{"formula": "rhombohedral CdCN2", "sg": "R-3m", "xc": "r2SCAN", "Cd 4d electron count per atom (filled states)": 9.9, "Cd 4d-band center vs. VBM (occupied states) [eV]": -7.50, "C 2p electron count per atom (filled states)": 1.9, "C 2p-band center vs. VBM (occupied states) [eV]": -5.11, "N 2p electron count per atom (filled states)": 4.1, "N 2p-band center vs. VBM (occupied states) [eV]": -3.88}
{"formula": "rhombohedral zirconium gallium carbide Zr2GaC", "sg": "R3m", "xc": "r2SCAN", "R(450 nm) [%]": 43, "R(550 nm) [%]": 42, "R(633 nm) [%]": 44, "R(650 nm) [%]": 45}
{"formula": "monoclinic NaSbP2O8", "sg": "C2/m", "xc": "r2SCAN", "magnitude of e²qQ/h at the Sb site [MHz]": 49.5, "frequency of the uppermost Sb NQR line [MHz]": 14.8, "electric field gradient V_zz at P [×10²¹ V/m²]": -5.82, "η_Q(P)": 0.16}
{"formula": "Tl2ThI2Br4", "sg": "C2/m", "xc": "r²SCAN+rVV10", "formation energy [eV per atom]": -1.37}
{"formula": "C11H4F3NS", "sg": "P-1", "xc": "r²SCAN+rVV10", "hole effective mass at 25° from the a* axis [m_0]": 3.2, "effective mass of holes in the [1−1−1] direction [m_0]": 4.7, "effective mass of holes at an angle of 9° to [01−1] [m_0]": 12}
{"formula": "orthorhombic LaNiZn2Ga intermetallic", "sg": "Imm2", "xc": "r2SCAN", "formation energy [eV per atom]": -0.42}
{"formula": "orthorhombic CaPdZn3 intermetallic", "sg": "Cmcm", "xc": "r2SCAN", "bulk resistivity times mean free path along the axis where the product is largest [×10⁻¹⁶ Ω m²]": 21.6}
{"formula": "tetragonal Au5Bi4 intermetallic", "sg": "I4/mmm", "xc": "r2SCAN", "interband ε_2 at 0.5 eV": 63, "interband ε_2 at 0.75 eV": 55, "interband ε_2 at 1 eV": 54, "interband ε_2 at 1.25 eV": 43, "interband ε_2 at 1.5 eV": 40, "interband ε_2 at 2 eV": 28}
{"formula": "orthorhombic Sr4PdBi8 intermetallic", "sg": "Pmm2", "xc": "r²SCAN+rVV10", "plasma energy ħω_p [eV]": 3.48, "v_F,rms [×10⁵ m/s]": 6.67, "bulk resistivity × electron mean free path [×10⁻¹⁶ Ω m²]": 31.3, "plasma frequency along the direction where it is lowest [eV]": 1.33, "maximum plasma energy ħω_p [eV]": 4.28, "figure of merit ρλ along the optimal transport axis [×10⁻¹⁶ Ω m²]": 23.0}
{"formula": "monoclinic potassium sodium hafnium sulfide KNaHfS3", "sg": "C2/m", "xc": "r2SCAN", "E_hull [meV atom⁻¹]": 10, "cohesive energy per atom [eV per atom]": 4.58, "ρ_calc [g/cm3]": 4.06, "formation energy with SOC [eV per atom]": -1.724}
{"formula": "AuCrO4", "sg": "P21/m", "xc": "r²SCAN+U", "atomic volume [A^3/atom]": 14.6}
{"formula": "Cu6GaSi", "sg": "P-6m2", "xc": "r2SCAN", "bulk resistivity times mean free path along the axis where the product is largest [×10⁻¹⁶ Ω m²]": 9.39}
{"formula": "BaTeS3", "sg": "Pnma", "xc": "r²SCAN+rVV10", "Ba 5p electron count per atom (filled states)": 6.0, "Ba 5p-band center vs. VBM (occupied states) [eV]": -12.26, "Te 5s electron count per atom (filled states)": 1.8, "Te 5s-band center vs. VBM (occupied states) [eV]": -11.58, "Te 5p electron count per atom (filled states)": 3.2, "S 3p electron count per atom (filled states)": 4.9}
{"formula": "VZnSn4", "sg": "P4/mcc", "xc": "r2SCAN", "abs(m_spin) on V (SOC) [μB]": 1.65}
{"formula": "hexagonal titanium ruthenium silicide TiRuSi", "sg": "P-62m", "xc": "r2SCAN", "nearest-neighbour Ru–Si distance [angstrom]": 2.40, "nearest-neighbour Ti–Si distance [angstrom]": 2.62}
{"formula": "Zn5Al", "sg": "P4/mmm", "xc": "r2SCAN", "interband ε_2 at 0.5 eV": 192, "interband ε_2 at 0.75 eV": 111, "interband ε_2 at 1 eV": 40, "interband ε_2 at 1.25 eV": 19, "interband ε_2 at 1.5 eV": 9.8, "interband ε_2 at 2 eV": 6.5}
{"formula": "triclinic AgBi6O20P4", "sg": "P-1", "xc": "r2SCAN", "single-crystal elastic constant C11 [GPa]": 133, "single-crystal elastic constant C12 [GPa]": 34.4, "single-crystal elastic constant C13 [GPa]": 46.9, "single-crystal elastic constant C22 [GPa]": 147, "single-crystal elastic constant C23 [GPa]": 49.0, "single-crystal elastic constant C33 [GPa]": 87.8}
{"formula": "HgZr2Br4", "sg": "C2/m", "xc": "r²SCAN+rVV10", "mean Bader effective charge Q_B of Hg [e]": 0.01, "mean Bader effective charge Q_B of Zr [e]": 1.35, "mean Bader effective charge Q_B of Br [e]": -0.68}
{"formula": "monoclinic sodium protactinium hafnium selenide Na2Pa2HfSe6", "sg": "C2/m", "xc": "r²SCAN+rVV10", "nearest-neighbour Hf–Se distance [angstrom]": 2.72, "nearest-neighbour Pa–Se distance [angstrom]": 2.86, "nearest-neighbour Na–Se distance [angstrom]": 2.93}
{"formula": "cubic potassium lithium silver fluoride K2LiAgF6", "sg": "Fm-3m", "xc": "r2SCAN", "K 3p electron count per atom (filled states)": 6.0, "K 3p-band center vs. VBM (occupied states) [eV]": -10.53, "Ag 4d electron count per atom (filled states)": 8.9, "Ag 4d-band center vs. VBM (occupied states) [eV]": -3.79, "F 2p electron count per atom (filled states)": 5.7, "F 2p-band center vs. VBM (occupied states) [eV]": -2.37}
{"formula": "Ca2Mg2Zn", "sg": "C2/c", "xc": "r2SCAN", "width of the hyperbolic frequency range [eV]": 0.00, "interband ε_2 averaged over 800–2500 nm": 45}
{"formula": "C6HF3N4", "sg": "P212121", "xc": "r²SCAN+rVV10", "electron DOS mass m_de [m_0]": 9.4, "N_C (300 K) [cm^-3]": 7.3e+20, "energy distance from the lowest conduction band to the next [eV]": 0.00, "hole effective mass m_h* [m_0]": 4.0, "hole density-of-states effective mass [m_0]": 5.6, "effective valence band density of states (300 K) [cm^-3]": 3.3e+20}
{"formula": "tetragonal strontium iridium copper carbide Sr2IrCuC", "sg": "P4/mmm", "xc": "r2SCAN", "mean Bader effective charge Q_B of Sr [e]": 1.39, "mean Bader effective charge Q_B of Ir [e]": -0.68, "mean Bader effective charge Q_B of Cu [e]": -0.88, "mean Bader effective charge Q_B of C [e]": -1.22}
{"formula": "orthorhombic Pd6CuZn2 intermetallic", "sg": "Fmmm", "xc": "r2SCAN", "real part of the dielectric function at 633 nm": -8.4, "imaginary permittivity ε″ at 633 nm": 16}
{"formula": "tetragonal Ti4FeRh5 intermetallic", "sg": "P4/mmm", "xc": "r2SCAN", "R(450 nm) [%]": 51, "R(550 nm) [%]": 48, "R(633 nm) [%]": 48, "R(650 nm) [%]": 48}
{"formula": "orthorhombic uranium plutonium oxide U2PuO6", "sg": "Immm", "xc": "r²SCAN+U", "nearest-neighbour Pu–O distance [angstrom]": 2.33, "nearest-neighbour U–O distance [angstrom]": 2.33}
{"formula": "tetragonal Sc5PtGa4 intermetallic", "sg": "P4/mmm", "xc": "r2SCAN", "absorption cross section per particle volume (C_abs/V) for a small sphere immersed in water, 400 to 700 nm [μm²/μm³]": 15, "absorption cross section per particle volume (C_abs/V) for a small sphere immersed in water, 700 to 1350 nm [μm²/μm³]": 3.9}
{"formula": "monoclinic thallium zirconium sulfide Tl2ZrS3", "sg": "P2_1/m", "xc": "r²SCAN+rVV10", "modulus of rigidity [GPa]": 19.0, "Young's modulus [GPa]": 48.9, "Poisson's ratio σ": 0.28, "ρ_calc [g/cm3]": 6.53, "inverse volume compressibility [GPa]": 37.1, "universal elastic anisotropy index": 1.6}
{"formula": "monoclinic RhP3O9", "sg": "Cc", "xc": "r2SCAN", "calculated E_g (direct) [eV]": 2.44}
{"formula": "Ba2MgAg3In4", "sg": "P-4m2", "xc": "r2SCAN", "single-crystal elastic constant C11 [GPa]": 63.6, "single-crystal elastic constant C12 [GPa]": 28.3, "single-crystal elastic constant C13 [GPa]": 41.3, "single-crystal elastic constant C33 [GPa]": 60.8, "single-crystal elastic constant C44 [GPa]": 21.1, "single-crystal elastic constant C66 [GPa]": 14.9}
{"formula": "CsAgMoBr6", "sg": "C2", "xc": "r²SCAN+U+rVV10", "atomic volume [A^3/atom]": 36.8}
{"formula": "monoclinic silver gold telluride Ag2AuTe2", "sg": "C2/m", "xc": "r²SCAN+rVV10", "nearest-neighbour Au–Te distance [angstrom]": 2.74, "nearest-neighbour Ag–Te distance [angstrom]": 2.77}